First-principles data

Compound	Symmetry	Case	Theory	Remark	Specific surface energy [J m-2]
SrTeF6	C2/m	(100) surface, 8.9 Å film	SevenNet-0 (machine-learned potential)	-	0.07
ScGe (scandium monogermanide)	Pnma, orthorhombic	(001)-oriented surface, 8.1 Å film	DFT-r2SCAN	-	1.72
orthorhombic ruthenium diboride	-	(100)-oriented surface, 7.1 Å film	DFT-r2SCAN	-	2.72
MoRu2Al	P4/mmm, tetragonal	(110)-oriented surface, 8.4 Å film	DFT (LDA)	doubtful: it includes the strain energy of another functional's geometry	2.86
Ti4WRu3	P4/mmm, tetragonal	(110)-oriented surface, 6.5 Å film	DFT-PBEsol	-	2.90
ZrNiGe	P6_3mc, hexagonal	(11-20)-oriented surface, 4.1 Å film	DFT-r2SCAN	-	2.01
InPO4 (indium(III) phosphate)	I-4, tetragonal	(100)-oriented surface, 7.8 Å film	DFT-PBEsol	-	0.33
V5Cr4Ni	P4/mmm, tetragonal	(101)-oriented surface, 11.3 Å film	DFT-HSE06	doubtful: it includes the strain energy of another functional's geometry	3.15
LiO2 (lithium superoxide)	Pbca, orthorhombic	(001)-oriented surface, 3.7 Å film	DFT-HSE06	-	0.29
Cd3SeTe2	Cc, monoclinic	(010)-oriented surface, 13.5 Å film	DFT-PBEsol	-	0.30
Au2Ag6Sb	Immm	(010) surface, 13.0 Å film	DFT-PBEsol	-	1.03
YSeF	P63/mmc	(11-20) surface, 9.9 Å film	vdW-DF2	doubtful: it includes the strain energy of another functional's geometry	0.73